First-principles data

According to r²SCAN+rVV10, the band of the Hf-Cl stretch of Cl bonded to Hf (mixed with the La-O stretch of O bonded to Hf and two La; one mode per cell) at the reacting site after the step HfCl4 → HfCl3* + Cl* on adsorbate-free hexagonal La2O3(0001) (cell covering 1.2 square nanometres) (remark: such values missed their lab check in r2SCAN+rVV10; other bonds also changed, which the equation doesn't show; the product may have lower forms) has a harmonic frequency of 368 cm-1.
At the r²SCAN+rVV10 level, antipolar Pbca-HfO2 with 6.25% of the host cations replaced by scandium and 1.56% of the oxygen sites left vacant to compensate (epitaxially strained to the (001) plane of the polar phase at +3% biaxial strain, in its own lowest-energy orientation, single Hf30Sc2O63 SQS) (remark: not checked against measurements) shows a smallest pseudocubic lattice constant of 4.880 Å, a b_pc (a_pc ≤ b_pc ≤ c_pc) of 5.169 Å and a maximum pseudocubic lattice parameter of 5.381 Å.
At the PBEsol on r²SCAN geometries level, sodium diffusion via vacancies in AlNTi2 (space group P63/mmc) (on the Al sublattice, in a pair with one Al vacancy) (remark: the same calculation in r2SCAN missed its lab check) shows an extrinsic diffusion activation energy (fixed vacancy concentration) of 0.76 eV.
According to ωB97M-V//ωB97X-D3(BJ), the gas-phase reaction MoH2Cp2 + Si(NH2)(OSiH3)3 → MoH(NH2)Cp2 + SiH(OSiH3)3 (second reactant: a molecular model of an amino group on oxide; surface modeled: silicon oxynitride) (remark: not checked against measurements; part of the path wasn't followed, so the barrier may be higher) has a ΔH‡(298 K) relative to separated reactants on the singlet surface of 182.2 kJ/mol.